First-principles data

Within DFT-r2SCAN, Co₂Sn₂Ti in No. 59 is found to have a net spin moment μS from a spin-orbit calculation of 0.68 μB per formula unit. Within r2SCAN+rVV10, CsS₈Tl₂U₃ in No. 8 is found to have a net spin moment μS from a spin-orbit calculation of 4.69 μB per formula unit. Within DFT-r2SCAN, Bi3Cu2Sb3O14 in R-3m is found to have a net spin moment μS from a spin-orbit calculation of 1.99 μB per formula unit. Within DFT-r2SCAN, NaSr2WO6 in P21/c is found to have a net spin moment μS from a spin-orbit calculation of 1.00 μB per formula unit. La₈NS₃Te₃ in No. 166 was studied in r2SCAN+rVV10, where its net spin moment μS from a spin-orbit calculation equals 0.65 μB per formula unit. Within DFT-r2SCAN, RhSc₆Sn₂ in No. 189 is found to have a net spin moment μS from a spin-orbit calculation of 2.78 μB per formula unit. Ti5AgSb3 in P63/mcm was studied in DFT-r2SCAN, where its net spin moment μS from a spin-orbit calculation equals 0.54 μB per formula unit. Within r2SCAN+U, Mn5W(PO4)6 in P1 is found to have a net spin moment μS from a spin-orbit calculation of 3.00 μB per formula unit. Within DFT-r2SCAN, In₃TaTi₆ in No. 11 is found to have a net spin moment μS from a spin-orbit calculation of 2.29 μB per formula unit. Within DFT-r2SCAN, Ta2V4Co3C3 in C2/c is found to have a net spin moment μS from a spin-orbit calculation of 2.13 μB per formula unit. Within DFT-r2SCAN, In₂SnSr₅ in No. 140 is found to have a net spin moment μS from a spin-orbit calculation of 1.22 μB per formula unit. Ag₂S₄SbZn in No. 82 was studied in DFT-r2SCAN, where its net spin moment μS from a spin-orbit calculation equals 0.79 μB per formula unit. Within DFT-r2SCAN, C₃Te₂Y₆ in No. 12 is found to have a net spin moment μS from a spin-orbit calculation of 1.27 μB per formula unit. Within DFT-r2SCAN, BiLa₁₂Si₅ in No. 71 is found to have a net spin moment μS from a spin-orbit calculation of 3.18 μB per formula unit. Within DFT-r2SCAN, CuSn₃Ti₅ in No. 193 is found to have a net spin moment μS from a spin-orbit calculation of 2.39 μB per formula unit. Within DFT-r2SCAN, Fe₅Sn in No. 65 is found to have a net spin moment μS from a spin-orbit calculation of 13.17 μB per formula unit. Ba2Sr6Ir in Fm-3m was studied in DFT-r2SCAN, where its net spin moment μS from a spin-orbit calculation equals 0.59 μB per formula unit. Within r2SCAN+U, BaNp₃O₁₂Tl₂ in No. 12 is found to have a net spin moment μS from a spin-orbit calculation of 0.94 μB per formula unit. CaSn2F11 in Ibam was studied in DFT-r2SCAN, where its net spin moment μS from a spin-orbit calculation equals 1.00 μB per formula unit. Pd₂PtSc₈ in No. 12 was studied in DFT-r2SCAN, where its net spin moment μS from a spin-orbit calculation equals 0.88 μB per formula unit. Within DFT-r2SCAN, Co₆HfP₄ in No. 187 is found to have a net spin moment μS from a spin-orbit calculation of 3.91 μB per formula unit. Within r2SCAN+rVV10, FeSb in Pmma is found to have a net spin moment μS from a spin-orbit calculation of 2.65 μB per formula unit. CsSe₈Tl₂U₃ in No. 8 was studied in r2SCAN+rVV10, where its net spin moment μS from a spin-orbit calculation equals 4.71 μB per formula unit. Within DFT-r2SCAN, Au₅Ba₈Sr in No. 12 is found to have a net spin moment μS from a spin-orbit calculation of 0.17 μB per formula unit. Within DFT-r2SCAN, Fe₈InTa₃ in No. 156 is found to have a net spin moment μS from a spin-orbit calculation of 16.21 μB per formula unit. Hf₂Sc₃ in No. 15 was studied in DFT-r2SCAN, where its net spin moment μS from a spin-orbit calculation equals 0.00 μB per formula unit. Within DFT-r2SCAN, Hf₃InV₈ in No. 160 is found to have a net spin moment μS from a spin-orbit calculation of 1.03 μB per formula unit. Within DFT-r2SCAN, PtRu₄V₅ in No. 123 is found to have a net spin moment μS from a spin-orbit calculation of 0.93 μB per formula unit. Within DFT-r2SCAN, La₇Ni₂Te₂ in No. 44 is found to have a net spin moment μS from a spin-orbit calculation of 0.08 μB per formula unit. Within DFT-r2SCAN, Ce5Ir4 in Pnma is found to have a net spin moment μS from a spin-orbit calculation of 3.14 μB per formula unit. Within r2SCAN+rVV10, Bi₂La₅Sn₂ in No. 64 is found to have a net spin moment μS from a spin-orbit calculation of 0.92 μB per formula unit. Nb₃Pt₂V₃ in No. 25 was studied in DFT-r2SCAN, where its net spin moment μS from a spin-orbit calculation equals 0.49 μB per formula unit.